[optPBE-vdW] monoclinic AgSn (P21/m, #11): V/N = 23 Å^3/atom
[PBEsol+D3] trigonal AlGa3Se4F4 (P3m1, #156): V/N = 21 Å^3/atom
[GGA-PBEsol] orthorhombic PbHg4S5 (Imm2, #44): V/N = 27 Å^3/atom
[GGA-PBEsol] LiRuF6 (P312), +2.4% biaxial strain in the (0001) plane: V/N = 13 Å^3/atom
[GAM] tetragonal HfTi2Zn (P4/mmm, #123): V/N = 18 Å^3/atom
[HSE06 hybrid DFT] rhombohedral Mg4SnS4Te (R3m, #160): V/N = 20 Å^3/atom
[GGA-PBEsol] orthorhombic Sc2InN3 (Immm, #71): V/N = 12 Å^3/atom
[r2SCAN meta-GGA] Ti3GaC (Pm-3m): V/N = 14 Å^3/atom
[r2SCAN meta-GGA] MgHf3N (Pm-3m): V/N = 18 Å^3/atom
[r2SCAN meta-GGA] HfNb2C (Cmmm): V/N = 16 Å^3/atom
[HSE06 hybrid DFT] trigonal Nb2W3Mo4 (P-3m1, #164), -0.5% biaxial strain in the (0001) plane: V/N = 16 Å^3/atom
[r2SCAN+rVV10] tetragonal PdNi2Sn (P4/mmm, #123): V/N = 14 Å^3/atom
[HSE06+D3(BJ)] trigonal Hf2ZrSeTe5 (P3m1, #156), at 4 GPa: V/N = 25 Å^3/atom
[r2SCAN meta-GGA] monoclinic BaSrMo2O8 (Pm, #6), -0.8% biaxial strain in the (100) plane: V/N = 16 Å^3/atom
[r2SCAN meta-GGA] LaAuO2 (R-3m), +1% biaxial strain in the (0001) plane: V/N = 20 Å^3/atom
[HSEsol] MgCuPtZn3 (Amm2): V/N = 15 Å^3/atom